Simulation summary

r2SCAN+rVV10 predicts that GaAsSe (space group Pnma) has a calculated density of 5.02 g/cm3, an energy relative to competing phases of 35 meV atom⁻¹ and an atomisation energy per atom of 3.38 eV per atom.
r²SCAN gives Ti$_{2}$CN (space group P4/mmm) a calculated density of 5.17 g/cm3, an energy relative to competing phases of 6 meV atom⁻¹, an atomisation energy per atom of 6.94 eV per atom and a density of states at the Fermi energy of 0.31 per eV per atom.
r²SCAN predicts that TlCr$_{3}$S$_{5}$ (space group C2/m) has a calculated density of 5.00 g/cm3, an energy relative to competing phases of -12 meV atom⁻¹ and an atomisation energy per atom of 4.02 eV per atom.
r²SCAN gives Y$_{3}$Zn$_{2}$Ga$_{9}$ (space group Immm) a calculated density of 6.61 g/cm3, an atomisation energy per atom of 3.42 eV per atom and a density of states at the Fermi energy of 0.228 per eV per atom.
r²SCAN gives Ca3Pd20Ge6 (space group Fm-3m) a calculated density of 9.30 g/cm3, an energy relative to competing phases of -13 meV atom⁻¹, an atomisation energy per atom of 4.44 eV per atom and a density of states at the Fermi energy of 0.38 per eV per atom.
r²SCAN predicts that CsBaPO$_{4}$ (space group P2$_{1}$/m) has a calculated density of 4.25 g/cm3, an energy relative to competing phases of 27 meV atom⁻¹ and an atomisation energy per atom of 5.32 eV per atom.
r2SCAN+rVV10 gives Bi$_{8}$S$_{3}$ (space group R$\bar{3}$m) a calculated density of 8.64 g/cm3, an energy relative to competing phases of 36 meV atom⁻¹, an atomisation energy per atom of 2.84 eV per atom and a density of states at the Fermi energy of 0.06 per eV per atom.
r2SCAN+rVV10 gives YSbS$_{4}$ (space group P$\bar{1}$) a calculated density of 3.61 g/cm3, an energy relative to competing phases of 127 meV atom⁻¹ and an atomisation energy per atom of 4.27 eV per atom.
r²SCAN gives Li$_{2}$SO$_{4}$·H$_{2}$O (space group P2$_{1}$) a calculated density of 2.08 g/cm3, an energy relative to competing phases of -2 meV atom⁻¹ and an atomisation energy per atom of 4.24 eV per atom. Experimentally, it has a density of 2.06 g/cm³ (given as specific gravity).
r2SCAN+U gives Fe3B7O13I (space group R3c) a calculated density of 4.16 g/cm3 and an energy relative to competing phases of -47 meV atom⁻¹.
r2SCAN+rVV10 predicts that Mg$_{2}$HgZnS$_{4}$ (space group I$\bar{4}$2m) has a calculated density of 4.12 g/cm3, an energy relative to competing phases of 46 meV atom⁻¹ and an atomisation energy per atom of 3.40 eV per atom.
r2SCAN+rVV10 gives cubic CdS (space group F$\bar{4}$3m) a calculated density of 4.80 g/cm3, an energy relative to competing phases of -394 meV atom⁻¹ and an atomisation energy per atom of 2.97 eV per atom. In experiments on it, the density is 4.87 g/cm³ (hawleyite, calculated from X-ray cell). In experiments on CdS (P63mc), the cohesive energy is 128 kcal/mol.
r²SCAN gives Y$_{2}$MnAl$_{3}$ (space group R$\bar{3}$m) a calculated density of 4.32 g/cm3, an energy relative to competing phases of -26 meV atom⁻¹, an atomisation energy per atom of 4.21 eV per atom and a density of states at the Fermi energy of 0.52 per eV per atom.
r2SCAN+rVV10 predicts that NaGaTe2 (space group No. 166) has a calculated density of 5.33 g/cm3, an atomisation energy per atom of 2.84 eV per atom and a density of states at the Fermi energy of 0.239 per eV per atom.
r2SCAN+U predicts that Ruddlesden-Popper Sr$_{3}$Fe$_{2}$O$_{6}$ (space group I4/mmm) has a calculated density of 5.14 g/cm3 and an energy relative to competing phases of -19 meV atom⁻¹.
r²SCAN gives KCo$_{2}$Se$_{3}$ (space group Cmcm) a calculated density of 4.38 g/cm3, an energy relative to competing phases of 44 meV atom⁻¹, an atomisation energy per atom of 3.56 eV per atom and a density of states at the Fermi energy of 0.18 per eV per atom.